First-principles data

Ga8P7As (P3m1, no. 156), substitutional Zn on the Ga site (site 6 of 8), 1 out of 24 / PET-OMAD-S (machine-learned potential) / energy of substitution: 0.69 eV
V5BGe3 (P6_3/mcm, no. 193), substitutional C on the B site, 1 out of 4 / HSE06 / energy of substitution: 0.60 eV
MgC2 (P42/mnm), Pb substituting for Mg, 1 in 16 / MS-PBEl / energy of substitution: 4.02 eV
Zr3VN4 (R-3m), Bi substituting for V, 1 in 4 / PBEsol / energy of substitution: 6.39 eV
Zn3Mo2O9 (P2_1/m, no. 11), substitutional Ag on the Mo site (site 2 of 2), 1 out of 4 / PBEsol / energy of substitution: 13.01 eV
Ba3Au4Cu2 (C2/m, no. 12), substitutional Fe on the Cu site, 1 out of 6 / HSE06 / energy of substitution: 0.98 eV
1T-TiS2, substitutional Si on the S site, 1 out of 18 / SevenNet-l3i5 (machine-learned potential) (remark: doubtful: it includes the strain energy of another functional's geometry) / energy of substitution: 2.61 eV
CaV2O5 (Pmmn, no. 59), substitutional Fe on the vanadium site, 1 out of 8 / HSE06 (remark: not the ground state; doubtful: it includes the strain energy of another functional's geometry) / energy of substitution: 3.92 eV
MnB (I4_1/amd, no. 141), substitutional Ni on the Mn site, 1 out of 16 / r²SCAN / energy of substitution: 0.70 eV
HfGeS (P4/nmm, no. 129), substitutional Ga on the Ge site, 1 out of 8 / LDA (remark: doubtful: it includes the strain energy of another functional's geometry) / energy of substitution: -0.20 eV
Mo3VSe7Te (Cm), I substituting for Se (site 3 of 5), 1 in 28 / rVV10 / energy of substitution: 0.29 eV
Sc6InGa (P4/mmm, no. 123), substitutional Nb on the Sc site (next to 4 In and 8 Sc), 1 out of 24 / PET-MAD-S 1.6 (machine-learned potential) / energy of substitution: 0.69 eV